Computed values

## LaMg₈Al₄(101) slab (space group #139)
r²SCAN results
E_surf: 0.81 J m⁻²